First-principles data

Compound  Space group  Case  Functional  Volume [Å³ per atom]
tetragonal V2InCuO6  P4/mmm  -  PBEsol  10
tetragonal PdFeMn  I4mm  -  PBE  13
rhombohedral Ge3Si7  R3m  +2% biaxial strain in the (0001) plane  PET-OMAD-S (machine-learned potential)  21
tetragonal Ta2AgLaO7  I-4m2  +1% uniaxial strain along [110]  PBE  15